Simulation summary

RPBE on rescaled r2SCAN geometries predicts that (100) cleavage with N occupying interstitial sites on the fracture plane in Cu [Fm3̄m] (3.92 N per nm² or 1 per 4 primitive cells of the plane, neutral cell, cut between atomic planes 1.79 Å apart) (remark: not checked against measurements) has a change in the rigid work of separation per N atom (from the pure crystal's) of -1.26 eV, a peak traction (in rigid separation, estimated at r2SCAN's peak opening) of 14.5 GPa and a relative change in the peak traction (from the pure crystal's, estimated at r2SCAN's peak opening) of -20.6 %.